| compound | case | theory | remark | result |
|---|---|---|---|---|
| amorphous SiO2 surface model (OH coverage = 4.1 nm⁻²) | band of the rock of CH3 bonded to N (mixed with the antisymmetric N-C stretch of CH3 bonded to N; the 2nd highest in wavenumber of 4 such; 2 modes per cell) at the reacting site before the step O-H* + O-SiMe2(NMe2)* → (O)2SiMe2* + HNMe2 (earlier: SiMe2(NMe2)2 binds at O-H and loses NMe2 as HNMe2), cell area 1.5 nm² | DFT (PBEsol) | not checked against measurements; one small patch, and a learned potential made the glass; rough, from few k-points | absolute IR intensity A per cell (E ∥ surface, both directions summed) 110 km/mol |
| amorphous InGaZnO4 with 6.9 OH per nm² | band of the antisymmetric Sn-C stretch of CH3 bonded to Sn (2 modes per cell) at the reacting site before the step O-SnMe3* + H2O → O-SnMe2(OH)* + CH4 (earlier: SnMe4 binds at O-H and loses Me as CH4), 1.2 nm² cell | DFT (PBEsol) | not checked against measurements; one small patch, and a learned potential made the glass; rough, from few k-points | absolute IR intensity A per cell (E ∥ surface, both directions summed) 120 km/mol |
| silicon (001) (clean, 2x1 reconstruction) | band of the bend of GeH bonded to three Si (2 modes per cell) at the reacting site after the step H2O(g) → OH* + H* (at neighbouring atoms of two dimers in one row (bare Ge and bare Ge)), cell area 2.4 nm² | rev-vdW-DF2 | not checked against measurements; the product may have lower forms | IR intensity per cell from the dynamic dipole normal to the surface 0.0 km/mol |
| surface-hydroxylated α-Al2O3(0001) with bridge-bonded OH at an areal density of 15.3 nm⁻² | band of the C-C stretch of CH bonded to two C (mixed with the bend of CH bonded to two C; the highest in wavenumber of 3 such; 2 modes per cell) at the reacting site after the step O-H* + SiPh(OMe)3 → O-SiPh(OMe)2* + MeOH, cell area 1.4 nm² | DFT (PBEsol) | not checked against measurements; the product may have lower forms; rough, from few k-points | absolute IR intensity A per cell (E ∥ surface, both directions summed) 2.9 km/mol |
| β-Si3N4(0001) with 6.0 NH2 and 6.0 NH per nm² | band of the rock of NH2 bonded to Hf (one mode per cell) at the reacting site before the step N-H* + N-Hf(NH2)3* → (N)2Hf(NH2)2* + NH3 (earlier: HfCl4 binds at N-H and loses Cl as HCl, then NH3 replaces the grafted group's Cl with NH2, releasing HCl (three times)), 1.5 nm² cell | DFT (PBEsol) | not checked against measurements; less sure, as it couples to atoms that were held; rough, from few k-points | absolute IR intensity A per cell (E ∥ surface, both directions summed) 150 km/mol |
| clean Ru(0001) | band of the symmetric Ru-N stretch of NH bonded to three Ru (one mode per cell) at the reacting site after the step NH2* → NH* + H* (earlier: NH2 is adsorbed alone), cell area 1.0 nm² | rev-vdW-DF2 | not checked against measurements; the product may have lower forms | IR intensity per cell from the dynamic dipole normal to the surface 0.4 km/mol |
| bare Ir(111) | band of the rock of CH3 bonded to Si (the highest in wavenumber of 3 such; 3 modes per cell) at the reacting site after the step SiHMe3 → SiMe3* + H*, 1.0 nm² cell | r²SCAN+rVV10 | not checked against measurements; the product may have lower forms | IR intensity per cell from the dynamic dipole normal to the surface 70 km/mol |
| bare Mo(110) | band of the in-plane vibration of H bonded to three Mo (mixed with the up-and-down vibration of H bonded to three Mo; the higher in wavenumber of 2 such; one mode per cell) at the reacting site after the step SiHMe3 → SiMe3* + H*, 1.1 nm² cell | DFT (PBEsol) | not checked against measurements; the product may have lower forms | IR intensity per cell from the dynamic dipole normal to the surface 0.7 km/mol |